First-principles data

Task: estimate the LAK result for V2Se5 (I4/mmm) (remark: doubtful: it includes the strain energy of another functional's geometry).
Answer: E_form -0.12 eV atom⁻¹

Task: estimate the PBE+D3(BJ) result for I2SSb2Se (Pmn21) ([010] axis strained uniaxially by -2.4%).
Answer: cell volume per atom 29.4 Å³/atom

Q: What does GGA-PBE give for CrWN2 (P63/mmc) (remark: doubtful)?
A: The theoretical density is 11.74 g cm⁻³, the mean distance to the closest neighbouring atom is 2.108 Å, the unit-cell edge length a is 2.829 Å, the c lattice constant is 10.78 Å and the average of the 6 shortest interatomic distances from the W site is 2.134 Å.

Q: What does RPBE give for SnGeSb4Se8 (Cm) (remark: doubtful: it includes the strain energy of another functional's geometry)?
A: The E_form is -0.13 eV atom⁻¹.

Q: What does WC give for Cd2MgSSe2 (Imm2)?
A: The theoretical direct band gap is 1.028 eV.

Task: estimate the rev-vdW-DF2 result for CdO4Sn3 (P4mm).
Answer: harmonic mean of the directional hole effective masses 0.977 m_e

Q: What does GGA-PBEsol give for ordered RbCuSe0.5Te0.5 (P4mm) (remark: without LO-TO splitting)?
A: The highest phonon wavenumber at q = 0 (without LO–TO splitting) is 147 cm^-1.

Task: estimate the GGA-PBE result for Ga2Al4AsPSb4 (P3m1) (-2.4% biaxial strain in the (0001) plane, other dimensions held).
Answer: theoretical electronic band gap 0.18 eV

Q: What does r2SCAN+D3(BJ) give for Se3Zr (P21/m) ([100] axis strained uniaxially by +0.75%)?
A: The strain energy is 0.341 meV/atom and the uniaxial stress (+ tensile, − compressive) is 0.678 GPa.

Task: estimate the GGA-PBE result for CrInO3 (R3c) ((11-20) plane strained biaxially by -2%).
Answer: cell volume per atom 11.0 Å³/atom

Q: What does MACE-MPA-0 (machine-learned potential) give for C2CrTa3 (P63/mmc) (remark: without LO-TO splitting)?
A: The highest phonon wavenumber at q = 0 (without LO–TO splitting) is 633 cm^-1.

Q: What does GGA-PBEsol give for FeO3SSc2 (P-6m2) (moments aligned ferromagnetically)?
A: The cell volume per atom is 14.3 Å³/atom.